First-principles data

| Formula | Case | Method | Wiberg bond index of the Si–O bond to the leaving group | IAO net charge q(Si) of the central atom [e] | net atomic charge of the leaving O from IAO population analysis [e] | WBI of the newly formed Si–F bond |
|---|---|---|---|---|---|---|
| the first intermediate in the aqueous cleavage of the Si-O bond of Si(NH2)2(OH)-OSiH3 (a cluster model of silicon oxynitride) by H2F3⁻ | 3 further explicit waters, etchant at 1 mol/L, associative path; at this point: adduct | ωB97M-V/SMD//B3LYP-D4 | 0.66 | 1.85 | -1.03 | 0.49 |